Simulation summary

| Crystal | Symmetry | System | expt. | Theory | Remark | Work function [eV] |
|---|---|---|---|---|---|---|
| eta-AuSn4 (0 0 1) | Ccce | 6.7 Å thick | - | revPBE | - | 3.78 |
| orthorhombic HfZr2CN2 (0 0 1) | Immm | 19.6 Å thick | - | r2SCAN+rVV10 | - | 2.42 |
| trigonal hafnium molybdenum carbide (HfMoC) | P3m1 | (11-20) surface, 6.3 Å thick | - | RPBE | - | 3.23 |
| ε-TaN (10-10) | P-62m | 7.5 Å thick | TaN (phase not stated): work function = 4.3 eV (film, approximate, gate metal) | AM05 | - | 3.92 |
| orthorhombic Ru-Ir compound Ru3Ir (1 0 0) | Imm2 | 8.1 Å thick | - | PBEsol | - | 4.66 |
| C49 TiSi2 (0 0 1) | - | 7.2 Å thick | TiSi2 (Fddd): work function = 3.95 eV | LDA | - | 4.67 |
| monoclinic hafnium vanadium sulfide (HfVS4) | P2/m | free-standing 2D crystal, thickness 1 layer | - | PBE | - | 5.87 |
| MoP4 | C2/c | (001) surface, 10.8 Å film | - | PBEsol | - | 4.89 |
| MnP-type PdGe (1 0 0) | Pnma | 11.4 Å thick | - | PBE | - | 4.61 |
| hexagonal scandium gallium carbide (ScGa3C3) | P-6m2 | (11-20) surface, 3.4 Å thick | - | LDA | - | 4.01 |
| Ni2GeSi | - | (100) thin film, thickness ≈ 9 Å, V substituted for the outermost Ge | - | r2SCAN | - | 4.06 |
| orthorhombic tungsten titanium oxide (WTiO4) | Pmma | (1 0 0) surface, 7.9 Å thick | - | PBEsol | - | 4.52 |
| monoclinic iridium zinc aluminum boride (Ir4ZnAlB4) | C2/m | (1 1 0) surface, 11.3 Å thick | - | PBE | - | 4.40 |
| orthorhombic Ru-Pt compound Ru3Pt (1 0 0) | Imm2 | 8.1 Å thick | - | PBEsol | - | 4.85 |
| TiSe2 | - | Sb substituting for Ti in a sheet, under +3% of biaxial strain in its plane, 14.3% Sb | - | WC | - | 5.49 |
| PdNiSi2 | Pmn21 | (100) surface, 5.1 Å film | - | PBEsol | - | 4.57 |
| TiMoC2 | R-3m | (10-10) surface, 3.5 Å film | - | PBE | - | 3.85 |
| trigonal CdSiS3 | P3m1 | free-standing 2D crystal, thickness 1 layer | - | PBE+D3(BJ) | doubtful | 4.90 |
| MnP-type FeP (1 0 0) | Pnma | 7.6 Å thick | - | PBEsol | not the ground state | 5.03 |
| tetragonal Ir-Cu-Al compound IrCuAl4 (1 0 0) | I422 | 6.1 Å thick | - | PBE | - | 4.33 |
| molybdenum sulfide (MoS2) | - | bismuth substituting for molybdenum in a sheet, on 1 of 12 sublattice sites | - | LDA | - | 5.89 |
| monoclinic hafnium titanium selenide (Hf2TiSe6) | C2/m | free-standing 2D crystal, number of layers: 2 | - | PBE+D3(BJ) | - | 5.30 |
| B1 HfN (0 0 1) | - | 6.8 Å thick | HfN (Fm-3m): work function = 3.7 eV | r2SCAN | - | 2.12 |
| δ-TiH2 | Fm-3m | (111) surface, 12.8 Å film | - | optB88-vdW | - | 4.39 |
| tetragonal Hf-Ru-Ni compound Hf2RuNi (1 1 0) | P4/mmm | 6.8 Å thick | - | PBE | - | 4.14 |
| PbSi9 | R3m | (11-20) surface, 4.0 Å film | - | PBE | - | 4.23 |
| orthorhombic tungsten molybdenum telluride (WMoTe4) | Pmn21 | free-standing 2D crystal, thickness 1 layer | - | LDA | - | 4.80 |
| rock-salt ZrC (0 0 1) | - | 11.7 Å thick | ZrC (Fm-3m): work function = 3.8 eV | PBEsol | - | 4.16 |
| tetragonal Ta-Nb-Ru compound TaNbRu2 (1 1 0) | P4/mmm | 8.6 Å thick | - | PBEsol | - | 4.74 |
| BiScSeTe2 | - | neutral bismuth vacancy in a sheet, cell size N_atoms = 20 | - | PBEsol | doubtful | 5.34 |
| alpha-AgF2 | Pbca | free-standing 2D crystal, number of layers: 2 | - | rev-vdW-DF2 | - | 7.13 |
| strontium tin phosphide (SrSnP) | - | (100) thin film, ≈9-Å-thick layer with the outermost Sn substituted by Al, indices in the ordered crystal's lattice basis | - | PBE | - | 2.65 |